Compound; Space group; Case; Method; Remark; Result
D022 TiAl3; I4/mmm; dilute Fe solute; r²SCAN; it replaces Ti; "solution energy E_sol at solute saturation 0.61 eV; misfit volume ΔV -6.1 Å³ per solute atom; magnetic moment m of the solute 2.4 μB"
V5S4; I4/m, #87; isolated Zn solute atom; r²SCAN; it replaces S; "solution energy E_sol at solute saturation 1.01 eV; misfit volume ΔV 0.2 Å³ per solute atom"
WFe2P12; Pbcn; dilute Cu solute; r²SCAN; it replaces Fe; "solution energy E_sol at solute saturation 1.16 eV; misfit volume ΔV 6.8 Å³ per solute atom"
A15 Mo3Ge; Pm-3n; dilute Y solute; r²SCAN; it replaces Mo; "solution energy E_sol at solute saturation 2.55 eV; misfit volume ΔV 8.7 Å³ per solute atom"
TiW3; Fm-3m; dilute V solute; r²SCAN; it replaces Ti; "solution energy E_sol at solute saturation -0.11 eV; misfit volume ΔV -2.4 Å³ per solute atom"
CuAu-I-type MnPt; -; isolated Ag solute atom; r²SCAN; it replaces Mn; "solution energy E_sol at solute saturation 0.08 eV; misfit volume ΔV 3.1 Å³ per solute atom"
Zr2Ga3; Fdd2, #43; isolated Fe solute atom; r²SCAN; it replaces Ga; "solution energy E_sol at solute saturation 0.56 eV; misfit volume ΔV -1.7 Å³ per solute atom; magnetic moment m of the solute 2.8 μB"
Mo9Se11; P63/m; dilute Al solute; r²SCAN; it replaces Mo; "solution energy E_sol at solute saturation 1.19 eV; misfit volume ΔV 1.1 Å³ per solute atom"
orthorhombic TiNiSi; Pnma; dilute Zn solute; r²SCAN; it replaces Si; "solution energy E_sol at solute saturation 0.48 eV; misfit volume ΔV 2.4 Å³ per solute atom"
Ti2C; Fd-3m; dilute Al solute; r²SCAN; it replaces Ti; "solution energy E_sol at solute saturation 2.43 eV; misfit volume ΔV -2.2 Å³ per solute atom"
antiperovskite Ba3SnO; Pm-3m, #221; isolated Cu solute atom; r2SCAN+rVV10; it replaces Sn; "solution energy E_sol at solute saturation 0.86 eV; misfit volume ΔV -3.9 Å³ per solute atom; magnetic moment m of the solute 0.4 μB; maximum binding energy between the solute and a neighbouring vacancy 0.76 eV"
CaGaN; P4/nmm; dilute Ta solute; r²SCAN; it replaces Ca; "solution energy E_sol at solute saturation 0.97 eV; misfit volume ΔV -15.1 Å³ per solute atom"